Computed values

Compound & Symmetry & Case & Theory & Remark & Result \\
\hline
argutite (germania) & - & O-vacancy-assisted migration of O-site F, path: the lowest for long-range travel along one line, charge +3 & r2SCAN meta-GGA & the pair may not be bound; a rival form or path lies close; not checked against measurements & diffusion barrier at -1.5% volume change under isotropic (hydrostatic) strain 1.772 eV; diffusion barrier at +1.5% volume change under isotropic (hydrostatic) strain 1.685 eV; diffusion barrier at -2% equibiaxial strain in the (001) plane 1.652 eV; diffusion barrier at +2% equibiaxial strain in the (001) plane 1.808 eV; lowest migration barrier over all orientations with uniaxial stress along [100] giving -1% strain 1.700 eV; lowest migration barrier over all orientations with uniaxial stress along [100] giving +1% strain 1.723 eV \\
HfO2 & Pca21 & F migration by the interstitial mechanism, path: the lowest for long-range travel along one line, charge -1 & r2SCAN meta-GGA & not checked against measurements & diffusion barrier at -1.5% volume change under isotropic (hydrostatic) strain 0.828 eV; diffusion barrier at +1.5% volume change under isotropic (hydrostatic) strain 0.820 eV; diffusion barrier at -2% equibiaxial strain in the (001) plane 0.719 eV; diffusion barrier at +2% equibiaxial strain in the (001) plane 0.952 eV; hopping barrier at ε = -1% under uniaxial stress σ ∥ [100] 0.809 eV; hopping barrier at ε = +1% under uniaxial stress σ ∥ [100] 0.847 eV \\
alpha-Al2O3 & R-3c & Si migration by the interstitial mechanism, path: the lowest for long-range travel within one plane, charge 0 & r2SCAN meta-GGA & a rival form or path lies close; not checked against measurements & diffusion barrier at -1.5% volume change under isotropic (hydrostatic) strain 2.073 eV; diffusion barrier at +1.5% volume change under isotropic (hydrostatic) strain 2.275 eV; diffusion barrier at -2% equibiaxial strain in the (001) plane 2.576 eV; diffusion barrier at +2% equibiaxial strain in the (001) plane 1.732 eV; lowest migration barrier over all orientations with uniaxial stress along [100] giving -1% strain 2.152 eV; lowest migration barrier over all orientations with uniaxial stress along [100] giving +1% strain 2.009 eV \\
sinoite (disilicon dinitride oxide) & - & diffusion of interstitial La, path: the lowest for long-range travel along one line, charge +3 & r2SCAN meta-GGA & not checked against measurements & diffusion barrier at -1.5% volume change under isotropic (hydrostatic) strain 1.632 eV; diffusion barrier at +1.5% volume change under isotropic (hydrostatic) strain 1.623 eV; diffusion barrier at -2% equibiaxial strain in the (001) plane 1.689 eV; diffusion barrier at +2% equibiaxial strain in the (001) plane 1.553 eV; hopping barrier at ε = -1% under uniaxial stress σ ∥ [100] 1.618 eV; hopping barrier at ε = +1% under uniaxial stress σ ∥ [100] 1.649 eV \\
beta-Ga2O3 & C2/m & Na migration by the interstitial mechanism, path: the lowest for long-range travel along one line, charge +1 & r2SCAN meta-GGA & not checked against measurements & diffusion barrier at -1.5% volume change under isotropic (hydrostatic) strain 0.416 eV; diffusion barrier at +1.5% volume change under isotropic (hydrostatic) strain 0.375 eV; diffusion barrier at -2% equibiaxial strain in the (001) plane 0.408 eV; diffusion barrier at +2% equibiaxial strain in the (001) plane 0.372 eV; hopping barrier at ε = -1% under uniaxial stress σ ∥ [100] 0.427 eV; hopping barrier at ε = +1% under uniaxial stress σ ∥ [100] 0.363 eV \\
Ta & Im-3m & Si migration by the vacancy mechanism, path: the lowest for long-range travel, on Ta's site, paired with a vacancy of Ta & GGA-PBEsol & a rival form or path lies close; this method missed its lab check & diffusion barrier at -1.5% volume change under isotropic (hydrostatic) strain 0.828 eV; diffusion barrier at +1.5% volume change under isotropic (hydrostatic) strain 0.808 eV; diffusion barrier with -2% equibiaxial strain applied in the (110) plane (most favourable orientation) 0.747 eV; diffusion barrier with +2% equibiaxial strain applied in the (110) plane (most favourable orientation) 0.719 eV; lowest migration barrier over all orientations with uniaxial stress along [100] giving -1% strain 0.819 eV; lowest migration barrier over all orientations with uniaxial stress along [100] giving +1% strain 0.822 eV \\
zircon-type ZrSiO$_{4}$ & - & diffusion of interstitial Na, path: the lowest for long-range travel along one line, charge +1 & r2SCAN meta-GGA & not checked against measurements & diffusion barrier at -1.5% volume change under isotropic (hydrostatic) strain 0.176 eV; diffusion barrier at +1.5% volume change under isotropic (hydrostatic) strain 0.153 eV; diffusion barrier at -2% equibiaxial strain in the (001) plane 0.219 eV; diffusion barrier at +2% equibiaxial strain in the (001) plane 0.117 eV; lowest migration barrier over all orientations with uniaxial stress along [100] giving -1% strain 0.211 eV; lowest migration barrier over all orientations with uniaxial stress along [100] giving +1% strain 0.184 eV \\
ordered Hf$_{0.5}$Zr$_{0.5}$O$_{2}$ & Pc & diffusion of interstitial Ga, an ordered alloy, path: the lowest for long-range travel along one line, charge +1 & r2SCAN meta-GGA & a rival form or path lies close; not checked against measurements & diffusion barrier at -1.5% volume change under isotropic (hydrostatic) strain 1.839 eV; diffusion barrier at +1.5% volume change under isotropic (hydrostatic) strain 1.460 eV; diffusion barrier at -2% equibiaxial strain in the (001) plane 2.055 eV; hopping barrier at ε = -1% under uniaxial stress σ ∥ [100] 1.720 eV; hopping barrier at ε = +1% under uniaxial stress σ ∥ [100] 1.583 eV \\
zincblende Si$_{0.5}$Ge$_{0.5}$ & - & diffusion of interstitial Pt, an ordered alloy, path: the lowest for long-range travel, charge 0 & r2SCAN meta-GGA & not checked against measurements & diffusion barrier at -1.5% volume change under isotropic (hydrostatic) strain 0.544 eV; diffusion barrier at +1.5% volume change under isotropic (hydrostatic) strain 0.611 eV; diffusion barrier with -2% equibiaxial strain applied in the (001) plane (most favourable orientation) 0.489 eV; diffusion barrier with +2% equibiaxial strain applied in the (001) plane (most favourable orientation) 0.610 eV; lowest migration barrier over all orientations with uniaxial stress along [110] giving -1% strain 0.533 eV; lowest migration barrier over all orientations with uniaxial stress along [110] giving +1% strain 0.562 eV \\
monoclinic ZrO2 & P21/c & F migration by the vacancy mechanism, path: the lowest for long-range travel within one plane, on O's site, paired with a vacancy of O, charge +3 & r2SCAN meta-GGA & the pair may not be bound; a rival form or path lies close; not checked against measurements & diffusion barrier at -1.5% volume change under isotropic (hydrostatic) strain 1.211 eV; diffusion barrier at +1.5% volume change under isotropic (hydrostatic) strain 1.315 eV; diffusion barrier at -2% equibiaxial strain in the (001) plane 1.227 eV; diffusion barrier at +2% equibiaxial strain in the (001) plane 1.257 eV; hopping barrier at ε = -1% under uniaxial stress σ ∥ [100] 1.251 eV; hopping barrier at ε = +1% under uniaxial stress σ ∥ [100] 1.282 eV \\
IGZO & P2/m & diffusion of interstitial N, with its cations ordered, path: the lowest for long-range travel along one line, charge +3 & r2SCAN meta-GGA & a rival form or path lies close; not checked against measurements & diffusion barrier at -1.5% volume change under isotropic (hydrostatic) strain 0.923 eV; diffusion barrier at +1.5% volume change under isotropic (hydrostatic) strain 1.028 eV; diffusion barrier at -2% equibiaxial strain in the (001) plane 0.799 eV; diffusion barrier at +2% equibiaxial strain in the (001) plane 1.126 eV; hopping barrier at ε = -1% under uniaxial stress σ ∥ [100] 0.911 eV; hopping barrier at ε = +1% under uniaxial stress σ ∥ [100] 1.034 eV \\
ruthenium metal & - & diffusion of interstitial B, path: the lowest for long-range travel along one line & GGA-PBEsol & a rival form or path lies close; this method missed its lab check & diffusion barrier at -1.5% volume change under isotropic (hydrostatic) strain 1.903 eV; diffusion barrier at +1.5% volume change under isotropic (hydrostatic) strain 1.776 eV; diffusion barrier at -2% equibiaxial strain in the (001) plane 2.517 eV; diffusion barrier at +2% equibiaxial strain in the (001) plane 1.269 eV; hopping barrier at ε = -1% under uniaxial stress σ ∥ [100] 1.939 eV; hopping barrier at ε = +1% under uniaxial stress σ ∥ [100] 1.714 eV \\